Calculated properties

compound	symmetry	case	theory	remark	result
TiGeSi	P21/c	(010) surface, 4.9 Å film	r2SCAN meta-GGA	-	DOS within ~0.2 eV of EF 0.578 states/eV per atom
ε-FeSi-type nickel monosilicide	-	-	DFT (PBE)	-	DOS within ~0.2 eV of EF 0.335 states/eV per atom
Ba3Al2Si2	Immm	(010) surface, 7.7 Å film	r2SCAN meta-GGA	-	DOS within ~0.2 eV of EF 0.639 states/eV per atom
manganese tungsten silicide (MnWSi2)	Amm2, no. 38	(010) face, film thickness 6.0 Å	DFT (PBEsol)	doubtful	DOS within ~0.2 eV of EF 1.323 states/eV per atom
ZrN (zirconium(III) nitride)	P6_3/mmc, no. 194	(10-10) face, film thickness 11.0 Å	rev-vdW-DF2	-	DOS within ~0.2 eV of EF 0.368 states/eV per atom
vanadium manganese nitride (VMnN)	I4_1md, no. 109	(110) face, film thickness 7.0 Å	DFT (PBE)	-	DOS within ~0.2 eV of EF 0.880 states/eV per atom; spin polarization P close to the Fermi level -12.66 %
Ti2HfCN2	Imm2, no. 44	-	optB88-vdW	-	DOS within ~0.2 eV of EF 0.371 states/eV per atom
Ni-Cu compound NiCu5	-	(010)-oriented film, roughly 11 angstroms thick	DFT (PBEsol)	-	DOS within ~0.2 eV of EF 0.410 states/eV per atom
TaW2	Fmmm	-	DFT (PBE)	-	DOS within ~0.2 eV of EF 0.442 states/eV per atom; average vF 7.813 10⁵ m/s
Ta2NbGe3Si3	C2	(001) surface, 13.4 Å film	DFT-LDA	-	DOS within ~0.2 eV of EF 0.657 states/eV per atom
ZrMoN2	P-6m2	-	DFT (PBEsol)	-	DOS within ~0.2 eV of EF 0.528 states/eV per atom; average vF 2.589 10⁵ m/s
TaNbN2	Imm2	(100) surface, 8.9 Å film	vdW-DF-C09	-	DOS within ~0.2 eV of EF 0.537 states/eV per atom
Ti2NbCN2	P-3m1	-	optB88-vdW	-	DOS within ~0.2 eV of EF 0.377 states/eV per atom
Co2Si-type dinickel germanide	-	(010) face, film thickness 7.6 Å	DFT-LDA	-	DOS within ~0.2 eV of EF 0.629 states/eV per atom
wilkmanite (trinickel tetraselenide)	-	(001) face, film thickness 10.5 Å	PW91	-	DOS within ~0.2 eV of EF 0.783 states/eV per atom
Sn2Si2Ge3C	Cm	-	DFT (PBE)	-	DOS within ~0.2 eV of EF 0.183 states/eV per atom
iridium zinc silicide (Ir2ZnSi2)	P-3m1, no. 164	(0001) face, film thickness 5.5 Å	DFT (PBE)	-	DOS within ~0.2 eV of EF 0.298 states/eV per atom
FeNbSe4	Cm	-	PBE+D3(BJ)	-	DOS within ~0.2 eV of EF 0.311 states/eV per atom
NbSeTe	P-3m1, no. 164	2D sheet, 5L	rev-vdW-DF2	-	DOS within ~0.2 eV of EF 0.987 states/eV per atom
lanthanum titanium germanide (LaTiGe2)	Cmcm, no. 63	-	DFT (PBEsol)	-	DOS within ~0.2 eV of EF 0.665 states/eV per atom
Fe-Co compound FeCo2	-	(001)-oriented film, ~8 Å thick ({0001} of the parent hexagonal lattice)	optB88-vdW	-	DOS within ~0.2 eV of EF 1.044 states/eV per atom; spin polarization P close to the Fermi level -56.24 %; largest local magnetic moment (spin contribution) 2.757 μ_B
NiPt	P-6m2	(11-20) surface, 6.7 Å film	AM05	-	DOS within ~0.2 eV of EF 1.714 states/eV per atom; spin polarization P close to the Fermi level -53.52 %; largest local magnetic moment (spin contribution) 0.820 μ_B
MoPt2-type VNi2	-	(010) face, film thickness 3.5 Å	DFT (PBEsol)	-	DOS within ~0.2 eV of EF 2.163 states/eV per atom
TiNbRu2	P4/mmm	-	DFT (PBE)	-	DOS within ~0.2 eV of EF 0.747 states/eV per atom; average vF 3.543 10⁵ m/s